First-principles data

Task: estimate the DFT-PBE result for Ru₂PAs(010) surface (#26) (thickness t = 13.0 Å).
Answer: electron work function 4.2 eV